DFT results

| Crystal | Symmetry | Theory | Crystallographic density Dx [g/cm3] | Energy above the lowest-energy combination of other phases [meV/atom] | Cohesion energy [eV/atom] | Total density of states (TDOS) at EF [per eV per atom] |
|---|---|---|---|---|---|---|
| Ru6Si | R-3m, rhombohedral | DFT (r2SCAN) | 11.29 | 153 | 6.10 | 0.76 |